DFT results

Gd-doped antipolar orthorhombic Pbca HfO2 with 6.25% Gd on the cation sites and 1.56% charge-compensating O vacancies on the O sites, coherent with the (001) plane of the polar phase at +2% biaxial strain, in its own most stable orientation, one SQS supercell (Hf30Gd2O63) by r2SCAN+rVV10 -> mean Gd charge state from Bader partitioning, positive for electron loss 2.21 e, mean Hf charge state from Bader partitioning, positive for electron loss 2.73 e, mean O charge state from Bader partitioning, positive for electron loss -1.37 e
antipolar orthorhombic Hf0.5Zr0.5O2 (Pbca) with 12.5% of the cations replaced by Gd and 6.25% of the anions by F, zero stress, one Hf14Zr14Gd4O60F4 special quasirandom structure (SQS) by r2SCAN+rVV10 -> mean Gd charge state from Bader partitioning, positive for electron loss 2.22 e, mean Hf charge state from Bader partitioning, positive for electron loss 2.73 e, mean Zr charge state from Bader partitioning, positive for electron loss 2.69 e, mean O charge state from Bader partitioning, positive for electron loss -1.36 e, mean F charge state from Bader partitioning, positive for electron loss -0.82 e